Calculated properties

At the r²SCAN+rVV10 level, Pt(MeCp)Me3 adsorbed on Si(110), with one H on each top Si atom (coverage 0.80 per nm², intact) shows a d_min(H_ads···H_surf), nonbonded of 2.36 Å.
At the r²SCAN+rVV10 level, GeH₄ precursor or reactant on a dried a-SiO₂ film surface with strained, exposed Si and 1.4 free OH/nm² (molecular adsorption, coverage 0.69 nm⁻²) (remark: one small patch, and a learned potential made the glass; the surface is metastable, as it has a lower form) shows a d_min(H_ads···H_surf), nonbonded of 1.94 Å and a largest Ge-H bond length change, adsorbed minus free molecule of 0.013 Å.
At the r²SCAN+rVV10 level, Pt(MeCp)Me3 adsorbed on TiN(111), with a full layer of NH in the places of the next N (molecular adsorption, coverage 1.08 nm⁻²) (remark: an idealized termination) shows a d_min(H_ads···H_surf), nonbonded of 2.02 Å.
According to r²SCAN+rVV10, SnEt4 adsorbed on hydroxylated α-Al2O3(0001), with 15.3 bridging OH per nm² (coverage 0.73 per nm², intact) has a d_min(H_ads···H_surf), nonbonded of 1.90 Å.
According to r²SCAN+rVV10, SiMe4 adsorbed on Si0.5Ge0.5(100)-(2×1), with one H on each dimer atom (molecular adsorption, coverage 0.82 nm⁻²) (remark: one random arrangement of the alloy) has a d_min(H_ads···H_surf), nonbonded of 2.39 Å.